| formula | symmetry | system | method | remark | result |
|---|---|---|---|---|---|
| isolated Mg adatom on Ni(100) | - | - | RPBE | the same calculation in r2SCAN+rVV10 missed its lab check on barriers | hopping diffusion barrier in the easiest direction 0.321 eV |
| amorphous SiO2 with 4.1 F/nm² | - | ligand transfer F* + GaCl3 → Cl* + GaFCl2, which hands Cl to a top Si atom (originally bonded to 3 O and 1 F), 1.45 nm² cell | RPBE//r2SCAN+rVV10 | r2SCAN+rVV10 missed its lab check on barriers; one patch of a glass that a learned potential made; the surface is metastable, as it has a lower form | activation barrier (from the adsorbed state) 1.15 eV; transition-state energy (relative to the separated reactants) 1.37 eV; reverse barrier (from the adsorbed products) -0.16 eV; overall barrier (largest rise from any state to a later one, desorption included) 1.53 eV |
| cubic Sc2O3 | Ia-3 | interstitial H (H_i), charge -1, C3 symmetry, local vibrational mode: the highest of 2, 2-fold degenerate | r2SCAN meta-GGA | - | share of the mode's kinetic energy (on the defect's H) 0.97 |
| β-Si3N4(0001) with 6.0 F and 6.0 NH per nm² | - | etch step (*N)2(*NH)SiF + HF(g) + H2O(g) → (*N)(*NH)SiF2 + *NH + H2O(g) (HF breaking the Si-N back bond (to *N), with H2O as the proton's relay), 1.50 nm² cell | HSE06-D3(BJ)//r2SCAN+rVV10 | not checked against measurements | co-adsorption energy of both molecules before reaction (negative if bound) -0.90 eV; reaction energy (from the separated reactants to the separated products) 0.20 eV; reaction energy (from the separated reactants to the separated products, at the best site found) -0.14 eV; reaction energy (from the separated reactants to the adsorbed products, before desorption) -0.22 eV |
| In-Ga-Zn oxide (amorphous, 3:1:1 metal atomic ratio) | - | O atom (bonded to 3 In; 3.58 Å from the defect) at an O vacancy holding two H (charge +2; as one H on metal and a hydroxyl; the missing O was bonded to 3 In and 1 Zn; nearest metals In at 2.1 Å, In at 2.2 Å, Zn at 2.7 Å, In at 2.7 Å and Zn at 2.9 Å) | r2SCAN meta-GGA | not checked against measurements; a learned potential made the glass; without the cell's charged background, about 0.2 eV higher per unit of positive charge; with the core hole its sign may differ | initial-state O 1s binding-energy shift (relative to its element's mean in the defect-free film) 0.03 eV; initial-state O 1s binding-energy shift (relative to the same atom without the defect) 0.11 eV |
| monoclinic HfO2 | P21/c | Sr–N defect pair (Sr_Hf–N_O), charge +2, spin 1/2, on the O site with 3 Hf at a mean 2.08 Å, about C1 symmetry, nucleus: Hf with 7 O at 2.05 to 2.25 Å and 1 N at 2.91 Å, 2.91 Å from the atom with the most spin | DD-PBE0 on HSE06 geometries | - | net spin on the atom (in its Voronoi cell) 0.006 electrons |
| ZrHfO4 | Pc | Y–Ta defect pair (Y_Hf–Ta_Hf), polar orthorhombic phase, Hf and Zr in alternate (001) planes, charge +1, spin 1/2, about C1 symmetry, nucleus: Ta with 7 O at 1.93 to 2.20 Å, part of the defect, 4.32 Å from the atom with the most spin | PBEsol on HSE06 geometries | transition-metal guests' couplings missed their lab check; a lower, rearranged state exists; the isotropic part lacks core polarization | axial ¹⁸¹Ta hyperfine coupling b (A∥ = a + 2b) 0.48 MHz |
| amorphous La2O3 network | - | reaction La-O + H2 → La-H + H-O of one molecule with one La-O bond, at one 2.41 Å bond picked as typical, with the attacked La bonded to 7 O, and the leaving O to 3 La at angles of 104° and 122° to the bond | r2SCAN+rVV10 | barely checked against measurements; a learned potential made the glass; other bonds change too; probably about 0.2 eV too low, to judge by coupled cluster on molecules; the search is unsure in glasses with a metal; the attacked bond doesn't fully break; includes a lasting rearrangement of the glass; the product is barely a minimum | transition-state energy (relative to the free gas and the empty glass) 0.96 eV |
| zinc-blende InP | F-43m | Pd atom occupying an In lattice site (Pd_In), net spin 2 μB at charge -1 and 1 μB at charge -2 | DD-r2SCAN | the spin is unsure | mass-weighted displacement ΔQ between the charge states (-1/-2) 2.88 amu^½ Å; largest displacement of an atom between the charge states (-1/-2) 0.10 Å |
| the aqueous cleavage of the Si-Sn bond of SiH2(OH)-SnH3 (a cluster model of SiGeSn) by HF2⁻ | - | 3 further explicit waters, etchant at 1 mol/L, associative path | ωB97M-V/C-PCM//B3LYP-D4 | this method missed its lab check | Gibbs energy of the fifth transition state relative to the separated reactants (2 H transfers, 25 °C) 2.7 kJ/mol; Gibbs energy of the product complex relative to the separated reactants (25 °C) -87.3 kJ/mol |
| near-interface P vacancy in a pseudomorphic In0.5Ga0.5As/InP(001) heterostructure | - | 5.2 Å into the InP from interface 1, at a site bonded to 4 In | HSE06 hybrid DFT | one site in one model; one charge is only metastable; this method missed its lab check | transition level above valence band of InP (+1/-1) 1.05 eV; transition level below conduction band of InP (+1/-1) 0.27 eV |
| near-interface Si dangling bond (back bonds: 2 Si, 1 O) in Al2O3 on Si(001) | - | 0.6 Å into the Si from interface 2, the lower (001) face of Si against Al2O3, total charge 0, reaction: Si-H + H′2 → Si-H′ + HH′ | r2SCAN meta-GGA | one path at one site in one model; the same calculation in HSE06 missed its lab check | forward barrier 1.98 eV; reverse barrier 1.99 eV; reaction energy (final less initial state) -0.02 eV |
| hydroxylated α-Al2O3(0001), with 15.3 bridging OH per nm² | - | band of the antisymmetric deformation of CH3 bonded to Al (10 modes per cell) at the reacting site after the step O-SiMe3* + Al2Me6 → O-Al2Me5* + SiMe4 (earlier: SiMe3(NMe2) binds at O-H and loses NMe2 as HNMe2), 1.4 nm² cell | GGA-PBEsol | such values missed their lab check in r2SCAN+rVV10; the product may have lower forms | harmonic wavenumber (intensity-weighted mean) 1390 cm-1 |
| N:Hf0.5Zr0.5O2 (antipolar Pbca, N on 3.12% of anion sites, compensating V_O on 1.56% of O sites) | - | clamped to the polar phase's (001) plane at 0% biaxial strain, in its own lowest orientation, one quasi-random Hf16Zr16O61N2 cell | r2SCAN meta-GGA | not checked against measurements | shortest edge of the pseudocubic cell 5.053 Å; middle edge of the pseudocubic cell 5.088 Å; longest edge of the pseudocubic cell 5.262 Å |
| Zn7MgSe8 | F-43m | Ca atom occupying a Zn lattice site (Ca_Zn), an ordered alloy, on the 4b site with 4 Se neighbours at a mean 2.47 Å, with the pure elements as reservoirs | rev-vdW-DF2 with HSE06 band edges | not checked against measurements | formation energy with Fermi level in mid gap -1.55 eV; most stable charge with Fermi level in mid gap 0.00 e |
| wurtzite-type ZnO with sodium substituted on 8.33% and aluminum on 8.33% of the cation sites | - | stress-free, one quasi-random Zn40Na4Al4O48 cell, lowest unconstrained path found for polarization reversal in 48 formula units | DFT-LDA | not checked against measurements | switching barrier 53.3 meV per formula unit |
| bare Ta(110) | - | surface Ta atom (bonded to H and 10 Ta, and to C of the adsorbate; level with the adsorbate-free surface's top heavy atom; one of 2 alike) beside the adsorbed product of the step GaMe3 → GaMe2* + Me*, coverage 0.81 per nm² | r2SCAN+rVV10 | the product may have lower forms | bond length Ta-H 2.31 Å; shortest bond length Ta-Ta 2.77 Å; longest bond length Ta-Ta 3.35 Å; bond length Ta-C (to the adsorbate) 2.39 Å |
| splitting of surface-bound AlCl₃ into adsorbed AlCl₂ and one chlorine adatom on the aluminum-terminated (110) face of Al₃Ti precovered with 6.4 iodine atoms per square nanometer | - | 1.4 nm² cell | optB88-vdW//rev-vdW-DF2 | the same calculation in rev-vdW-DF2 missed its lab check on clean surfaces' barriers; an adsorbed state may be short-lived; the layer has a lower arrangement that the search missed; the saddle has no imaginary mode on a rigid slab; getting through the layer probably has a higher barrier; the saddle is mainly another motion than the bond's breaking | activation barrier from the adsorbed reactant 1.62 eV |
| interstitial O near the interface of SiO2 on Si3N4 | - | 0.5 Å into the amorphous SiO2 from interface 2, bonded to 2 Si at charge +2, bonded to 2 Si at charge -2 | TASK | one site in one model; includes a wider rearrangement of the stack; its depth differs with its charge; the same calculation in HSE06 missed its lab check | transition level above valence band of amorphous Si3N4 (0/-2) 0.81 eV |
| zinc-blende GaP | F-43m | vacancy–Si defect pair (V_P–Si_Ga), charge +1, spin 1/2, about Cs symmetry, nucleus: Ga with 4 P at 2.35 to 2.39 Å, 3.9 Å from the atom with the most spin | HSE06 hybrid DFT | this charge is never the stable one; the isotropic part lacks core polarization | isotropic ⁶⁹Ga hyperfine coupling a 64.0 MHz; axial ⁶⁹Ga hyperfine coupling b (A∥ = a + 2b) 6.25 MHz |
| pristine Cu2O(111) | - | N atom (bonded to 2 C and Si, and to Cu of the surface) of intact adsorbed SiMe2(NMe2)2, coverage 0.81 per nm² | PBEsol ΔSCF on r2SCAN+rVV10 geometries | not checked against measurements; another termination may be more stable; the surface is metastable, as it has a lower form | core-level N 1s binding-energy shift (relative to N bonded to 2 C and Si in gaseous SiMe2(NMe2)2) 1.24 eV |
| Ta2C | P-3m1 | vacancy-mediated migration of Pd, on Ta's site, paired with a vacancy of Ta | RPBE on r2SCAN geometries | not checked against measurements; activation energies built on it missed their lab check | migration barrier (within the (001) plane) 3.15 eV; upper bound on the migration barrier (in all three dimensions) 4.65 eV; top of the highest hop in which the guest moves (above the lowest guest-vacancy pair) 2.38 eV |
| SiCl4(ads) on Mo3Si(110) with Si termination and a precoverage of 8.9 Si/nm² | - | 1.35 nm² cell | optB88-vdW//rev-vdW-DF2 | the same calculation in rev-vdW-DF2 missed its lab check on clean surfaces | adsorption energy (negative if bound) -0.61 eV; change in adsorption energy from the clean surface (positive if weaker) -0.08 eV |
| amorphous In-Zn-O with In:Zn = 2:1 | - | O atom (bonded to 3 In and 1 Zn; 3.76 Å from the defect) at an O vacancy (charge +2; the missing O was bonded to 3 In and 1 Zn; nearest metals Zn at 2.0 Å, In at 2.4 Å, In at 2.5 Å, In at 2.6 Å and In at 3.3 Å) | LAK on r2SCAN geometries | such values missed their lab check; a learned potential made the glass | quadrupole coupling C_Q of ¹⁷O -1.61 MHz |
| beta-SiC | - | Cu atom occupying a Si lattice site (Cu_Si), 3C polytype, charge -2, spin 1/2, about C1 symmetry, nucleus: C with 3 Si at 1.80 to 1.82 Å and 1 Cu at 2.04 Å, 2.04 Å from the atom with the most spin | HSE06 hybrid DFT | - | isotropic ¹³C hyperfine coupling a 8.11 MHz; axial ¹³C hyperfine coupling b (A∥ = a + 2b) 4.90 MHz; net spin on the atom (in its Voronoi cell) 0.045 electrons; net s spin on the atom (in its PAW sphere) 0.002 electrons; net p spin on the atom (in its PAW sphere) 0.024 electrons |
| ZrSiO4 | I41/amd | Er atom occupying a Si lattice site (Er_Si) | r2SCAN meta-GGA | - | unpaired electrons outside 4f shells (charge +3) 0.0; unpaired electrons outside 4f shells (charge +2) 1; unpaired electrons outside 4f shells (charge +1) 0.0; unpaired electrons outside 4f shells (charge 0) 1; unpaired electrons outside 4f shells (charge -1) 0.0 |
| surface reaction CH3C(CH2)CH2* → CH3C(CH)CH2* + H* over η2-CuAl(001) (Al/Cu termination, b < c < a setting) | - | - | rev-vdW-DF2 | - | C-H distance in the transition state (breaking bond) 1.68 Å; magnitude of the transition state's imaginary frequency (rigid slab) 829 cm-1; net Bader charge on the adsorbate in the transition state -1.59 e; zero-point correction to the forward barrier -0.21 eV |
| near-interface N dangling bond back-bonded to two Si for Si3N4 on polar Al0.25Ga0.75N faces | - | 2.4 Å into the amorphous Si3N4 from interface 2, the N face, (000-1), of Al0.25Ga0.75N against Si3N4, total charge 0, reaction: N-H + H′2 → N-H′ + HH′ | HISS | one path at one site in one model; an end point may not be fully relaxed; the path dips below its end; not checked against measurements | energy of the final state relative to the neutral passivated site alone and H2 in the gas 0.33 eV |
| Si dangling bond backed by two O and one Si near the SiO2/Si(110) interface | - | 1.4 Å into the amorphous SiO2 from interface 1, total charge 0, reaction: Si• + HF → Si-F + H | r2SCAN meta-GGA | one path at one site in one model; the released atom ends up bonded, not free; the climb out of an intermediate well exceeds this barrier; more than one step, with one saddle converged; not checked against measurements | forward barrier 0.18 eV |
| ZrAl3 | I4/mmm | vacancy–C defect pair (V_Al–C_i), vacancy on the 4c Al site, D023 structure | RPBE + defect scattering theory | not checked against measurements | residual resistivity in the dilute limit (averaged over directions) 19.9 μΩ cm per at.% |
| reaction Ti(cyclo[CCHCHCHCHCH])* → Ti* + cyclo[CCHCHCHCHCH]* on Si/Ti-terminated C54-TiSi2(131) (axes a < b < c) | - | - | r2SCAN+rVV10//rev-vdW-DF2 | this method puts whole depositions too far uphill | reaction energy (each species adsorbed separately) 0.84 eV |
| clean AlAs (110) | - | reaction Mg (adatom) + Al (top layer) → Mg (top layer) + Al (adatom) (incorporation of an adatom), 1.36 nm² cell | r2SCAN+rVV10 | - | mean length of the Mg atom's bonds to the host (as an adatom) 2.76 Å; mean length of the Mg atom's bonds to the host (in the top layer) 2.57 Å |